TiMnPt6 (P4/mmm, no. 123) by r2SCAN → field gradient Vzz (Ti) -0.31 ×10²¹ V/m², field gradient's asymmetry (Ti) 0.00, quadrupole coupling size (Ti) 1.88 MHz, highest NQR line (Ti) 0.402 MHz, field gradient Vzz (Mn) 0.71 ×10²¹ V/m², field gradient's asymmetry (Mn) 0.00
CaMg6NiO8 (P4/mmm, no. 123) by r²SCAN+U → field gradient Vzz (Ca) 4.25 ×10²¹ V/m², field gradient's asymmetry (Ca) 0.00, quadrupole coupling size (Ca) 4.19 MHz, highest NQR line (Ca) 0.898 MHz, field gradient Vzz (Ni) -6.89 ×10²¹ V/m², field gradient's asymmetry (Ni) 0.00
FeInF5 (Immm, no. 71) by r²SCAN+U → field gradient Vzz (Fe) -8.09 ×10²¹ V/m², field gradient's asymmetry (Fe) 0.90, field gradient Vzz (In) 5.09 ×10²¹ V/m², field gradient's asymmetry (In) 0.30, quadrupole coupling size (In) 95.0 MHz, highest NQR line (In) 15.7 MHz
NaIn2VF6 (R-3m, no. 166) by r²SCAN+U → field gradient Vzz (F) 4.93 ×10²¹ V/m², field gradient's asymmetry (F) 0.38